Calculated properties

Task: estimate the DD-PBE0 on HSE06 geometries result for Si on N's site in wurtzite GaN (P63mc) (charge 0, spin 1/2, about C1 symmetry, nucleus: Ga with 3 N at 1.93 to 1.96 Å and 1 Si at 2.23 Å, 2.23 Å from the atom with the most spin).
Answer: CQ(⁶⁹Ga) 12.0 MHz and spin-up minus spin-down electron count in the atom's Voronoi cell 0.037 electrons